Calculated properties

crystal; space group; case; theory; remark; result
the gas-phase dissociative ionization e⁻ + GeCl2(OMe) → GeCl(OMe) + Cl⁺ + 2 e⁻; -; -; CCSD(T)//ωB97X-D3(BJ); not checked against measurements; thermochemical threshold at 0 K 14.68 eV
bare (110) face of RuAl; -; "C atom (in C2H5Ga; bonded to 3 H and C) of reacted GaEt3 (split into C2H5Ga (on Al and Ru) and 2 × C2H5 (on Ru)), adsorbed at an areal density of 1.00/nm²"; PBEsol ΔSCF on r2SCAN+rVV10 geometries; "not checked against measurements; other products may be lower; the hole is probably overscreened in this small cell; a charge-transfer final state, so the main line may lie higher"; binding-energy shift of the C 1s photoemission line, vacuum-referenced by adding the adsorbate-free surface's work function, relative to C attached to 3 H and one C in gas-phase GaEt3 -0.51 eV
the gas-phase reaction Hf(CH3)2Cp2 + B(OH)(OSiH3)2 → Hf(OB(OSiH3)2)(CH3)2Cp + CpH; -; "second reactant: a molecular model of boron's hydroxyl; surface modeled: silica"; PW6B95-D3(BJ)//ωB97X-D3(BJ); "not checked against measurements; part of the path wasn't followed, so the barrier may be higher"; activation enthalpy ΔH‡ at 298 K for the singlet pathway from isolated reactants 86.8 kJ/mol
bare (100) face of TiN; -; "bis(ethylbenzene)molybdenum adsorbed on a full inhibitor layer of trimethoxy(propyl)silane (bound by Si(nPr)(OMe)3 → SiC5H13O2* + CH3O*; 1.7 per nm²), less one molecule per cell,, lateral cell area 1.78 nm², under 10 Pa of gas"; transition-state theory on rev-vdW-DF2//r2SCAN+rVV10; "not checked against measurements; its electronic state is in doubt; with estimated vibrations"; log10(equilibrium coverage) of the molecularly adsorbed species at 250 °C, as a fraction of sites and with reactions neglected -7.6
fluorinated monoclinic HfO2(-111), with 18.3 F per nm²; -; O atom (bonded to Ru, and to Hf of the surface) of intact adsorbed RuO4, coverage 0.76 per nm²; r2SCAN+rVV10; "the surface is metastable, as it has a lower form; a bond of the surface opens"; "d_O-Ru 1.72 angstrom; O(adsorbate)-Hf(surface) bond distance 2.33 angstrom; vertical distance above the highest heavy atom of the adsorbate-free surface 0.1 angstrom"
[12̄10] symmetric tilt grain boundary with (101̄5) boundary plane in hcp Re; -; -; RPBE; "not checked against measurements; may depend on the cell's size"; separation work 4.47 J/m²
HfPtSi; Pnma, orthorhombic; crystal structure from r2SCAN, cell edges b, a, c in order of increasing length; r2SCAN + SOC + Boltzmann transport with a constant relaxation time; "the same calculation in r2SCAN missed its lab check on Hall coefficients for a constant mean free path; its Fermi surface is small, so slight doping could change this greatly; the mean Hall coefficient's sign depends on the scattering that is assumed"; "ordinary Hall effect (OHE) coefficient in a weak a-axis magnetic field at 295 K (negative for electrons) -188 ×10⁻¹⁰ m³/C; ordinary low-field Hall coefficient RH for B ∥ b at 295 K (negative for electrons) 79.7 ×10⁻¹⁰ m³/C; low-field ordinary Hall coefficient RH at 295 K for B ∥ c 37.7 ×10⁻¹⁰ m³/C; orientation-averaged normal Hall coefficient at 295 K (low field, negative for n-type conduction) -23.6 ×10⁻¹⁰ m³/C"
an isolated pair of neutral Y and Lu atoms; -; lowest electronic state found, relative to the separate atoms; scalar-relativistic ωB97M-V; not checked against measurements; "two-body interaction energy at 1.4 Å separation 39.93 eV; two-body interaction energy at 1.5 Å separation 26.73 eV; two-body interaction energy at 1.6 Å separation 17.99 eV; two-body interaction energy at 1.8 Å separation 7.848 eV; two-body interaction energy at 2 Å separation 3.158 eV; two-body interaction energy at 2.2 Å separation 1.236 eV"
2-atom tungsten cluster on the bare (001) face of β-Mo₂N; -; putative global minimum, unreacted with the surface; GGA-PBEsol; "the same calculation in r2SCAN+rVV10 missed its lab check; rests on an intact structure that is metastable against reacting with the surface"; "energy gain per atom on clustering of isolated adatoms (positive if clustering is favorable) 0.23 eV; energy required to detach a single atom from the cluster onto the bare surface as an isolated adatom 0.47 eV; E_f/atom, referenced to the bulk metal 2.54 eV; binding energy per atom relative to free atoms (positive = bound) 6.60 eV"
pair of neutral Li and Bi atoms in vacuum; -; lowest state found, E(AB) − E(A) − E(B); scalar-relativistic Hartree-Fock; not checked against measurements; "two-body interaction energy at 0.4 Å separation 816.2 eV; two-body interaction energy at 0.45 Å separation 594.5 eV; two-body interaction energy at 0.5 Å separation 444.8 eV; two-body interaction energy at 0.6 Å separation 266.1 eV"
wet chemical oxidation of the In-P bond in InP (cluster model In(OH)₂(H₂O)-PH₂) by aqueous Cl₂; -; reactants plus 3 explicit H2O, etchant conc. 1 M, multistep oxidative route; LC-ωPBE-D3(BJ)/SMD//B3LYP-D4; "this method missed its lab check; the change with temperature is unreliable; rough, as its top isn't a saddle; the metal has fewer neighbors than in many solids, so may react far more easily than its film; the metal may hold too few waters; ωB97M-V's barriers on metals are below measured ones"; base-10 logarithm of the per-bond Eyring rate in s⁻¹ at 80 °C and an etchant concentration of 1 mol L⁻¹ 10.1
β-Si₃N₄; -; manganese substitutional on silicon (MnSi), charge 0, spin 3/2, about Cs symmetry, nucleus: Si with 4 N at 1.72 to 1.73 Å, 3.03 Å from the atom with the most spin; PBEsol on HSE06 geometries; -; ∫(ρ↑ − ρ↓) dV over the atom's Voronoi cell 0.011 electrons
rutile GeO₂; P4₂/mnm, tetragonal; nitrogen substitutional on oxygen (NO), charge 0, spin 1/2, about C2v symmetry, nucleus: O with 3 Ge at 1.86 to 1.91 Å, 2.89 Å from the atom with the most spin, mean of 2 alike; r2SCAN on HSE06 geometries; -; "oxygen-17 quadrupole coupling constant (QCC) 7.67 MHz; ∫(ρ↑ − ρ↓) dV over the atom's Voronoi cell -0.004 electrons"
hydroxylated (0001) surface of α-quartz SiO₂ with 9.7 geminal silanol groups nm⁻²; -; etch step (*O)2Si(OH)2 + FNO(g) → (*O)2SiF(OH) + OH(NO)(g) (FNO replacing OH), 1.44 nm² slab cell; rev-vdW-DF2//r2SCAN+rVV10; not checked against measurements; "pre-reaction adsorption energy, negative for a bound state -0.23 eV; net reaction energy including product desorption, relative to the separated reactants -0.15 eV; overall reaction energy at the most favorable site found, separated reactants to separated products -0.24 eV; energy change from the separated reactants to the products as adsorbed, desorption not included -0.52 eV; energy of the desorbed gaseous product relative to its adsorbed state 0.37 eV"
amorphous gallium zinc oxide with an atomic Ga:Zn ratio of 1:5; -; Zn atom (bonded to 5 O at 2.01 to 2.11 Å), pristine, quenched model 2; LAK on r2SCAN geometries; "such values missed their lab check; a learned potential made the glass"; electric quadrupole interaction constant C_Q(⁶⁷Zn) 14.5 MHz
low-density a-InGaZnO₄ (ρ = 5.24 g/cm³); -; "O atom (bonded to 1 Ga and 2 Zn; 3.27 Å from the defect) at interstitial H (charge -1; as H on metal; nearest metals Ga at 1.5 Å, Ga at 2.8 Å, Zn at 3.0 Å, Ga at 3.1 Å and Zn at 3.7 Å)"; HSE06 on r2SCAN geometries; "such values missed their lab check; a learned potential made the glass; usually not the lowest form at this charge"; ¹⁷O quadrupolar coupling constant C_Q 4.91 MHz
P21/c Hf₀.₅Zr₀.₅O₂ with 3.12% of the cations replaced by Mg, charge-balanced by O vacancies at 1.56% site concentration; -; relaxed lattice parameters and positions (zero stress), one Zr₁₆Hf₁₅MgO₆₃ SQS, no configurational averaging; r2SCAN+rVV10; -; "effective coordination number of O 3.4; d_mean(O), bond length 2.131 angstrom"
substitutional nitrogen impurity (N_O) in amorphous In-Ga-Zn-O of composition In:Ga:Zn = 3:2:1; -; -; HSE; "a learned potential made the glass; not checked against measurements, and a related check on crystals missed; a single hole may be bound too weakly"; "transition energy E(+1/0), standard deviation over sites 0.36 eV; transition energy E(0/-1), standard deviation over sites 0.32 eV; RMS deviation of E(+1/0) − EV from its site average 0.34 eV; RMS deviation of E(0/-1) − EV from its site average 0.34 eV"
reaction Mo(N(CH3)2)4(g) + 16/3 O3(g) → Mo(s) + 8 CO2(g) + 12 H2(g) + 2 N2(g); -; -; rev-vdW-DF2; this method missed its lab check, putting depositions too far uphill; "electronic energy of reaction -35.77 eV; ΔrG at 200 °C, pi = 1 bar for every gas -47.30 eV; ΔrG at 300 °C, pi = 1 bar for every gas -49.25 eV; ΔrG at 400 °C, pi = 1 bar for every gas -51.23 eV"
antifluorite Ir₂P; -; -; r²SCAN; "not checked against measurements; the lattice has imaginary phonons at 295 K in one or more functionals"; "λ 0.247; transport electron-phonon coupling constant λtr 0.214; logarithmic average phonon frequency ω_log 15.2 meV"
adsorbed CH₃C(CH₂)(CH₃)N on ε-TaN(101̄1) (N termination); -; -; rev-vdW-DF2; -; "net charge of the adsorbed species by Bader analysis -1.46 e; ΔΦ (after minus before adsorption) at one adsorbate per 1.12 nm² -0.10 eV; highest harmonic wavenumber of the adsorbate 3029 cm-1"
wurtzite AlN; -; pair made of an yttrium substitutional on aluminum and interstitial hydrogen (Y(Al)–Hᵢ), minimum-energy configuration at every charge state; HSE; not checked against measurements; "defect relaxation volume in charge state +1 at EF = E_VBM 14.0 Å³; Ω_rel for q = +1 with EF at the conduction-band minimum 21.0 Å³; sensitivity of the defect formation energy to biaxial tensile strain in the (001) plane, charge state +1, electron chemical potential at the VBM -221 meV/%; minimum ∂E_form/∂ε over orientations, uniaxial tension along [100] with lateral relaxation, charge state +1, Fermi level at Ev -80 meV/%; formation energy change per unit tensile strain under [100] uniaxial stress, highest value over orientations, q = +1, EF at the valence band maximum -75 meV/%"
clean Si(001)-(2×1); -; "reaction As (second layer) + Si (top layer) → As (top layer) + Si (second layer) (direct exchange between the top two layers; the two bonded atoms swap places directly, with no adatom or vacancy to help), in-plane supercell area 2.36 nm²"; HSE06-D3(BJ)//r2SCAN+rVV10; "not checked against measurements; a bare dimer is flat rather than buckled in some state; its electronic state is in doubt"; "forward activation energy 1.30 eV; reverse activation energy 2.25 eV"
O vacancy near the (0001)-oriented 4H-SiC/Al₂O₃ interface; -; 5.3 Å inside the a-Al₂O₃ layer, measured from interface 2 with the C-face (0001̄) of 4H-SiC, site bonded to 3 Al atoms; r²SCAN; "one site in one model; a metastable level in HSE06; not converged with the cell's size; the same calculation in HSE06 missed its lab check"; +1/0 trap level above the valence band edge of 4H-SiC 1.39 eV
surface reaction C₂H₆_ads → C₂H₅_ads + H_ads on single-crystal Rh(111); -; -; RPBE//rev-vdW-DF2; the reactant is unbound in this method, so this means little; reaction barrier measured from the adsorbed reactant 0.85 eV
B interstitial at the (112)[11̄0] symmetric tilt GB in θ-CuAl₂; -; Γ = 1/0.83 atoms/nm²; RPBE; not checked against measurements; segregation energy at the most stable site, relative to an interstitial site in bulk CuAl₂ (negative = favourable) 0.04 eV
Pca2₁ Hf₀.₅Zr₀.₅O₂ with 6.25% Ga on cation sites, compensated by vacancies on 1.56% of O sites; -; (001) film, εxx = εyy = -2%, single SQS cell (Hf₁₅Zr₁₅Ga₂O₆₃); r2SCAN+rVV10; -; "average Bader charge of Ga 2.02 e; average Bader charge of Hf 2.72 e; average Bader charge of Zr 2.68 e; average Bader charge of O -1.35 e"
HF + SiF₂(NH₂)₂ → NH₃ + SiF₃(NH₂) (in water); -; undissociated solutes at 1 mol L⁻¹ in pure water, no explicit solvent molecules; DLPNO-CCSD(T)/CBS//B3LYP-D4 plus ωB97M-V/SMD solvation; "checked against only a few measurements; the continuum hydrates HF too weakly"; free energy of reaction ΔGr (T = 25 °C) -66.0 kJ/mol
Ir(EtCp)(cod) adsorbed on Ir(111) precovered with 3.7 NH per nm²; -; 1.61 nm² cell, cod: 1,5-cyclooctadiene; RPBE//rev-vdW-DF2; "the same calculation in rev-vdW-DF2 missed its lab check on clean surfaces; the search may have missed a lower arrangement of the layer"; chemisorption or physisorption energy (negative if bound) 0.35 eV
an isolated pair of neutral B and Nb atoms; -; lowest electronic state found, the interaction energy over the bare nuclei's repulsion; scalar-relativistic r2SCAN; not checked against measurements; "interatomic screening function at 0.125 Å separation 0.404; interatomic screening function at 0.15 Å separation 0.350; interatomic screening function at 0.2 Å separation 0.273; interatomic screening function at 0.25 Å separation 0.221; interatomic screening function at 0.3 Å separation 0.180; interatomic screening function at 0.35 Å separation 0.144"
polar Pca2₁ phase of Hf₀.₅Zr₀.₅O₂ with 6.25 cat.% Ge; -; ε_biax = 0%, (001) film, one Hf₁₅Zr₁₅Ge₂O₆₄ SQS, monodomain, axes: 1 long, 3 along P (P = 0 in fluorite); r2SCAN+rVV10; not checked against measurements; "e33 piezoelectric coefficient -1.77 C/m2; e31 piezoelectric coefficient -2.44 C/m2; e32 piezoelectric coefficient -1.86 C/m2; e15 piezoelectric coefficient -0.44 C/m2; e24 piezoelectric coefficient 0.78 C/m2"
TaH₂F + F channel of gas-phase TaH₂F₂ dissociation; -; -; ωB97M-V//ωB97X-D3(BJ); not checked against measurements; bond cleavage energy at 0 K 6.67 eV